Computed values

| compound | space group | method | result |
|---|---|---|---|
| RuInBa₂O₆ | P3̄m1 | hybrid DFT (HSE06) | calculated least direct gap 2.66 eV; calculated band gap with spin-orbit coupling 2.55 eV |
| GaCdAgTe₃ | Cm | r²SCANh | calculated least direct gap 0.79 eV; calculated band gap with spin-orbit coupling 0.66 eV; density 5.80 g/cm³; energy above competing phases 23 meV/atom |
| Mg2CdSeS2 | Cmc21 | hybrid DFT (HSE06) | calculated least direct gap 3.44 eV; calculated band gap with spin-orbit coupling 3.36 eV |
| Ga3AsTe2Se | Cm | hybrid DFT (HSE06) | calculated least direct gap 1.38 eV; calculated band gap with spin-orbit coupling 1.27 eV |